OFR2 gives GeNi3Ru3Si2 (P-62m) a heat of formation of -0.41 eV/atom.